First-principles data

formula; space group; method; E_f [eV per atom]
Gd2AsO5; P-1; r2SCAN; -2.84
Tb2MnC4; Ibam; r2SCAN; -0.37
In5MgO8; F-43m; r2SCAN; -1.89
KTaWO6; Ima2; r2SCAN; -2.69
CoMnSi4; I4/m; r2SCAN; -0.13
SnBe2GeP4; I-4; r²SCANh; -0.32
chalcopyrite BeSiAs2; I-42d; r²SCANh; -0.31
LaMg4Cu; P-62m; r2SCAN; -0.13
Zn2CdO3; Cc; r2SCAN; -1.46
ZnCu2GeTeS3; Cm; r²SCAN+rVV10; -0.44
Au2CaS2; I41/amd; r²SCAN+rVV10; -0.95
parkerite-type Bi2Pd3Se2; -; r²SCAN+rVV10; -0.38
PtGaSn; F-43m; r2SCAN; -0.54
RhSbO4; I41md; r2SCAN; -1.30
ordered ZnSe0.2S0.8; I-4m2; r2SCAN; -0.95
ordered Hf0.25Zr0.75N; R-3m; revTPSS; -1.86